Computed values

Within HISS, the Mg-Au-Ag-Al compound MgAu2AgAl2 (P-3m1, trigonal) is found to have a density of states within about 0.2 eV of the Fermi level of 0.241 states/eV per atom.

strontium yttrium ruthenium silicide (SrYRu2Si2) (P4mm, tetragonal) was studied in DFT-PBEsol, where its resistivity at 300 K equals 62.4 μΩ cm.

Within DFT-PBEsol, radium gold bromide (RaAu2Br6) (Immm, orthorhombic) is found to have an elastic Debye temperature of 117.4 K.

the Ir-Zn-Cu-Ga compound IrZnCuGa (F-43m, cubic) was studied in HSEsol+SOC, where its volume equals 13.2 Å³ per atom.

Pt4Ni (I4/m) was studied in MACE-MPA-0 (machine-learned potential), where its highest zone-centre vibration of the computed cell equals 188.1 cm⁻¹.

ScK2SbTe2S2 (P2/m, monoclinic) was studied in DFT (r2SCAN), where its energy of formation equals -1.15 eV per atom.

Experimentally, CaF2 (fluorite, Fm-3m) has a formation enthalpy of -4.2134 eV/atom (298.15 K). Within hybrid DFT (HSE06), calcium fluoride (CaF2) (P42/mnm, tetragonal) (remark: doubtful: it includes the strain energy of another functional's geometry) is found to have an energy of formation of -4.03 eV per atom.

Within DFT (r2SCAN), B19 PtV (Pmma, orthorhombic) (ε_[010] = -0.8%, uniaxial) is found to have a density of states within about 0.2 eV of the Fermi level of 0.961 states/eV per atom, a mean Fermi velocity of 3.299 10⁵ m/s, an energy relative to the unstrained cell of 1.532 meV/atom and a uniaxial stress, positive in tension of -4.179 GPa.